DFT results

compound  space group  case  theory  surface formation energy [J/m^2]
rhombohedral boron nitride (11-26)  -  -  r²SCAN+D4  3.25
cubic IrCaSi (211)  P2_13  -  DFT (r2SCAN)  1.22
cubic CdPt (201)  P2_13  -  DFT (r2SCAN)  1.03
cubic NiMgPr4 (110)  F-43m  spin-paired calculation  DFT (r2SCAN)  0.96
InI  Cmcm  (101) surface  r²SCAN+rVV10  0.23
orthorhombic GaNiY (201)  Pnma  spin-paired calculation  DFT (r2SCAN)  1.38
orthorhombic Hg8Pd20Ta11 (001)  Immm  -  r²SCAN+rVV10  0.42
hexagonal Rh2ErSi3 (10-10)  P6/mmm  -  DFT-PBEsol  1.41